Simulation summary

Pb4Bi2O in I4/mmm / r2SCAN+rVV10 / calculated band gap 0.0 eV
intermetallic MgYScPt2 in I-4m2, No. 119, +1.5% (001) biaxial strain / HSE / minimum optical phonon frequency ω_min at the Γ point (imaginary modes negative) 49.61 1/cm
intermetallic FePt2Ni in P4/mmm, No. 123 / r²SCAN / volume 14 A^3/atom
intermetallic YRu2Ga3 in P6/mmm, No. 191 / r²SCAN / density of states N(E) averaged over approximately E_F ± 0.2 eV 1.025 states/eV per atom / Drude plasma energy ħω_p averaged over directions 3.869 eV / in-plane Drude plasma frequency 3.456 eV / intraband plasma frequency ω_p (E ∥ c) 4.585 eV / ρ_0λ averaged over transport directions 12.59 10⁻¹⁶ Ω m² / basal-plane ρλ 14.32 10⁻¹⁶ Ω m²
scandium cobalt rhodium silicide (ScCoRhSi2) in I-4m2, No. 119 / GGA-PBEsol / bulk modulus K 174 GPa
Rb2PdCdHgCl8 in Cm, No. 8 / GGA-PBEsol / frequency of the highest optical mode at Γ in the computed cell 341.5 1/cm
magnesium cadmium zinc sulfide (MgCd2Zn3S6) in Pmm2, No. 25 / r²SCAN / average electron effective mass 0.20 m0
WTiSi3C5 in P3m1, No. 156 / r2SCAN+D3(BJ)-ATM+SOC (remark: doubtful: the cell's symmetry or starting geometry may have kept it from a lower structure) / density of states N(E) averaged over approximately E_F ± 0.2 eV 0.302 states/eV per atom
Ga2CS in I-42d, No. 122, -3.6% (100) biaxial strain / r²SCAN / strain energy 26.66 meV per atom / average in-plane normal stress (+ tensile, − compressive) -7.885 GPa
PrTeF in P4/nmm, No. 129 / SevenNet-l3i5 (machine-learned potential) (remark: without LO-TO splitting) / top zone-centre optical mode 243 1/cm
In3SnGe2Sb3 in R3, No. 146 / HSE / density of states N(E) averaged over approximately E_F ± 0.4 eV 0.316 states/eV per atom / frequency of the highest optical mode at Γ in the computed cell 165.0 1/cm / energy relative to the composition-weighted average of InSnSb and InGeSb in their P3m1 forms 6.965 meV per atom
copper cobalt germanide (Cu3Co4Ge2) in P-3m1, No. 164 / PET-OMat-S (machine-learned potential) / volume 12 A^3/atom